[DFT (PBEsol)] LiAuSn2 (P-3m1), (10-10) surface, 15.0 Å film: surface energy γ = 0.76 J m⁻²
[DFT (PBE)] SrGa2 (P6/mmm): DOS within ~0.4 eV of E_F = 0.450 states/eV per atom